{"compound": "NbSiAs", "space_group": "P4/nmm, no. 129", "method": "isotropic Eliashberg theory in PBEsol", "isotropic Migdal–Eliashberg critical temperature [K]": 0.0, "measured": "superconducting temperature 8.2 K (PbFCl type)"}
{"compound": "Ti4NbN5", "space_group": "I4/m, no. 87", "method": "isotropic Eliashberg theory in r²SCAN", "isotropic Migdal–Eliashberg critical temperature [K]": 14.4}
{"compound": "CaAlSi", "space_group": "I41md, no. 109", "method": "isotropic Eliashberg theory in PBEsol", "isotropic Migdal–Eliashberg critical temperature [K]": 6.6, "measured": "CaAlSi (phase not stated): superconducting temperature 7.8 K"}
{"compound": "YSnP2", "space_group": "R-3m, no. 166", "method": "isotropic Eliashberg theory in r²SCAN", "isotropic Migdal–Eliashberg critical temperature [K]": 2.5}
{"compound": "LaRhP", "space_group": "I41md, no. 109", "method": "isotropic Eliashberg theory in PBEsol", "isotropic Migdal–Eliashberg critical temperature [K]": 2.9, "measured": "superconducting temperature 2.5 K"}
{"compound": "OsHg3", "space_group": "Pm-3m, no. 221", "method": "isotropic Eliashberg theory in PBEsol", "isotropic Migdal–Eliashberg critical temperature [K]": 0.0}
{"compound": "CaLaRh2P2", "space_group": "Imm2, no. 44", "method": "isotropic Eliashberg theory in PBEsol", "isotropic Migdal–Eliashberg critical temperature [K]": 7.0}
{"compound": "NbPdCu4", "space_group": "F-43m", "method": "isotropic Eliashberg theory in PBEsol", "isotropic Migdal–Eliashberg critical temperature [K]": 2.1}